DFT results

formula & case & theory & remark & result \\
\hline
non-crystalline HfO2 with 6.7 surface OH groups per square nanometer & reaction [C8H11O2Si]* + HfCp(NMe2)3 → NMe2* + [C8H11O2Si]Hf(C5H5)(NMe2)2* (HfCp(NMe2)3 = (cyclopentadienyl)tris(dimethylamido)hafnium) at a full inhibitor layer of trimethoxy(phenyl)silane (bound by SiPh(OMe)3 + H* → SiC8H11O2* + CH4O; 2.5 per nm²), 10 Pa gas pressure, 1.19 nm² cell & transition-state theory on ωB97M-V//r2SCAN+rVV10 & not checked against measurements; from a constrained structure, not a true saddle; one patch of a glass that a learned potential made; with estimated vibrations & Arrhenius activation energy for reaction from the adsorbed state (250 °C) 3.76 eV; decadic logarithm of the rate coefficient in s⁻¹ for reaction out of the adsorbed state at 250 °C -28.1; log10 of the reactive sticking coefficient at 250 °C -39.5 \\
TiN(100) (clean surface) & reaction [C6H6N]* + NiCp2 → C5H5* + [C6H6N]Ni(C5H5) (NiCp2 = bis(cyclopentadienyl)nickel) at a full inhibitor layer of aniline (bound by aniline → C6H6N* + ½ H2; 4.5 per nm²), 10 Pa gas pressure, 1.78 nm² cell & transition-state theory on optB88-vdW//r2SCAN+rVV10 & not checked against measurements; a structure isn't fully relaxed; from a constrained structure, not a true saddle; its electronic state is in doubt; with estimated vibrations & Arrhenius activation energy for reaction from the adsorbed state (250 °C) 4.52 eV; decadic logarithm of the rate coefficient in s⁻¹ for reaction out of the adsorbed state at 250 °C -30.6 \\
pristine Cu(111) & reaction AlCl3 → AlCl2* + Cl* at a full inhibitor layer of aniline (bound by aniline → C6H6N* + ½ H2; 5.4 per nm²), 10 Pa gas pressure, 1.48 nm² cell & transition-state theory on rev-vdW-DF2//r2SCAN+rVV10 & not checked against measurements; an inhibitor lifts off the surface, over an unknown barrier; from a constrained structure, not a true saddle; includes a rearrangement of the surface; the top may be a constrained point on the way into the layer; with estimated vibrations & Arrhenius activation energy for reaction from the adsorbed state (250 °C) 0.69 eV; decadic logarithm of the rate coefficient in s⁻¹ for reaction out of the adsorbed state at 250 °C 6.8; log10 of the backward rate constant (s⁻¹) at 250 °C 8.0; log10 of the one-way (forward) rate per site in s⁻¹ at 250 °C, with no reverse reaction 0.5 \\
pristine Ru(0001) & reaction [C4H7O2]* + Ru(tmm)(CO)3 → [C4H7O2]Ru(tmm)(CO)2* + CO (Ru(tmm)(CO)3 = tricarbonyl(trimethylenemethane)ruthenium) at a full inhibitor layer of butanoic acid (bound by nPrCOOH → C4H7O2* + ½ H2; 6.3 per nm²), 10 Pa gas pressure, 1.57 nm² cell & transition-state theory on optB88-vdW//r2SCAN+rVV10 & not checked against measurements; from a constrained structure, not a true saddle; with estimated vibrations & Arrhenius activation energy for reaction from the adsorbed state (250 °C) 5.55 eV; decadic logarithm of the rate coefficient in s⁻¹ for reaction out of the adsorbed state at 250 °C -41.0; log10 of the reactive sticking coefficient at 250 °C -55.2 \\
pristine W(110) & reaction MoO2Cl2 → MoO2Cl2* (between the inhibitors) at a full inhibitor layer of butanethiol (bound by BuSH → C4H9S* + ½ H2; 6.1 per nm²), less one molecule per cell,, 10 Pa gas pressure, 1.48 nm² cell & transition-state theory on r2SCAN+rVV10 & not checked against measurements; from a constrained structure, not a true saddle; the adsorbed precursor is ionized, so this holds only at about one per cell; the inhibitors move aside, over an unknown barrier; the reference layer relaxed to a lower form; the top may be a constrained point on the way into the layer; with estimated vibrations & Arrhenius activation energy for reaction from the adsorbed state (400 °C) 0.17 eV; log10 of the pre-exponential factor for the reaction from the adsorbed state in s⁻¹ at 400 °C 12.2; decadic logarithm of the rate coefficient in s⁻¹ for reaction out of the adsorbed state at 400 °C 10.9 \\
amorphous SiO2 with a methylated surface, used as a model of SiOCH, having 2.8 Si-CH3 and 1.4 OH per square nanometer & reaction [C9H17N2]* + Ru(tmm)(CO)3 → [C9H17N2]Ru(tmm)(CO)2* + CO (Ru(tmm)(CO)3 = tricarbonyl(trimethylenemethane)ruthenium) at a full inhibitor layer of 1,3-diisopropylimidazol-2-ylidene (bound by IiPr + H* → C9H17N2*; 0.7 per nm²), 10 Pa gas pressure, 1.45 nm² cell & transition-state theory on HSE06-D3(BJ)//r2SCAN+rVV10 & not checked against measurements; a higher saddle may lie on the way; an upper limit; from a constrained structure, not a true saddle; one patch of a glass that a learned potential made; the slab may have a lower form; with estimated vibrations & Arrhenius activation energy for reaction from the adsorbed state (250 °C) 2.71 eV; decadic logarithm of the rate coefficient in s⁻¹ for reaction out of the adsorbed state at 250 °C -13.0; log10 of the reactive sticking coefficient at 250 °C -25.6 \\
hydroxylated w-ZnO(0001) with 5.6 bridging OH nm⁻² & reaction O-[C3H9Si]* + MoO2Cl2 → O-MoOCl2(O[C3H9Si])* at a full inhibitor layer of (dimethylamino)trimethylsilane (bound by SiMe3(NMe2) + H* → SiC3H9* + C2H7N; 2.8 per nm²), 10 Pa gas pressure, 1.44 nm² cell & transition-state theory on HSE06-D3(BJ)//r2SCAN+rVV10 & not checked against measurements; from a constrained structure, not a true saddle; other bonds change too; the polar slab has an unscreened field; the top may be a constrained point on the way into the layer; with estimated vibrations & Arrhenius activation energy for reaction from the adsorbed state (400 °C) 1.00 eV; decadic logarithm of the rate coefficient in s⁻¹ for reaction out of the adsorbed state at 400 °C 3.7; log10 of the backward rate constant (s⁻¹) at 400 °C -3.9; log10 of the reactive sticking coefficient at 400 °C -11.1 \\
amorphous Si3N4 with F and NH surface densities of 4.3 and 4.3 nm⁻², respectively & reaction N-H* + Ru(EtCp)2 → N-Ru(EtCp)* + EtCpH (Ru(EtCp)2 = bis(ethylcyclopentadienyl)ruthenium), 10 Pa gas pressure, 1.16 nm² cell & transition-state theory on optB88-vdW//r2SCAN+rVV10 & r2SCAN+rVV10 missed its lab check on sticking probabilities; crowded by its periodic images; its edge-sharing tetrahedra may be unusually reactive; one patch of a glass that a learned potential made; the slab has a lower form & Arrhenius activation energy for reaction from the adsorbed state (250 °C) 2.31 eV; decadic logarithm of the rate coefficient in s⁻¹ for reaction out of the adsorbed state at 250 °C -9.4; log10 of the one-way (forward) rate per site in s⁻¹ at 250 °C, with no reverse reaction -13.3 \\
pristine Mo(110) & reaction MoCp2H2 → MoH(C5H5)2* + H* (MoCp2H2 = bis(cyclopentadienyl)dihydridomolybdenum) at a full inhibitor layer of acetic acid (bound by AcOH → C2H3O* + O* + ½ H2; 3.9 per nm²), 10 Pa gas pressure, 1.54 nm² cell & transition-state theory on rev-vdW-DF2//r2SCAN+rVV10 & not checked against measurements; a higher saddle may lie on the way; a spectator ligand has slipped on or left its metal; with estimated vibrations & Arrhenius activation energy for reaction from the adsorbed state (250 °C) 0.64 eV; decadic logarithm of the rate coefficient in s⁻¹ for reaction out of the adsorbed state at 250 °C 5.5 \\